crystal	symmetry	system	theory	remark	unpaired electrons (charge +1)	unpaired electrons (charge 0)
Zr3Sr2O8	C2/m	F_O, Wyckoff 8j, x = 0.1, y = 0.22, z = 0.89	r2SCAN with HSE06 band edges	further charges may be stable	0.00	1